## cubic F$_6$LiV (Fm$\bar{3}$m)
GGA-PBEsol results
formation energy: -2.85 eV/atom

## Os2S5 (C2/m)
r2SCAN meta-GGA results
formation energy: -0.02 eV/atom

## monoclinic Mo$_3$S$_5$Se (Cm)
DFT-LDA results
remark: doubtful: it includes the strain energy of another functional's geometry
formation energy: -0.80 eV/atom

## Ni2SnO4 (Fd-3m)
mBEEF results
remark: not the ground state; doubtful: it includes the strain energy of another functional's geometry
formation energy: -1.42 eV/atom

## monoclinic ordered MoS$_{1.25}$Se$_{0.75}$ (Cm)
DFT-LDA results
remark: doubtful: it includes the strain energy of another functional's geometry
formation energy: -1.06 eV/atom

## Ti4AuCu (P4/mmm)
LAK results
remark: doubtful: it includes the strain energy of another functional's geometry
formation energy: -0.19 eV/atom

## V2Nb2CN3 (Amm2)
GGA-PBEsol results
formation energy: -1.02 eV/atom

## orthorhombic AlRuTi (Cmcm)
TM results
remark: doubtful: it includes the strain energy of another functional's geometry
formation energy: -0.52 eV/atom